Crystal & Space group & Method & States at the Fermi level [per eV per atom] \\
\hline
TaFeRh2 & P4/mmm, no. 123 & DFT (r2SCAN) & 0.41 \\
SrPt2Ga2 & I4/mmm, no. 139 & DFT (r2SCAN) & 0.47 \\
Ca2Cu2Zn & C2/c, no. 15 & DFT (r2SCAN) & 0.46 \\
NiIr2 & P-3m1, no. 164 & DFT (r2SCAN) & 1.06 \\
CaCuAgSi2 & I-4m2 & DFT (r2SCAN) & 0.26 \\
CaPd4Al8 & I4/mmm & DFT (r2SCAN) & 0.26 \\
BaAg2SbAs & P4/nmm & r2SCAN+rVV10 & 0.41 \\
Ba2Ir2Ge2B & C2/m & DFT (r2SCAN) & 0.33 \\
Ca2BN2 & I4/mmm, no. 139 & DFT (r2SCAN) & 0.31 \\
Pt6CuGa & P4/mmm, no. 123 & DFT (r2SCAN) & 0.98 \\
SrSb2 & Pnma, no. 62 & r2SCAN+rVV10 & 0.13 \\
CaScHfPt2 & I-4m2 & DFT (r2SCAN) & 0.75 \\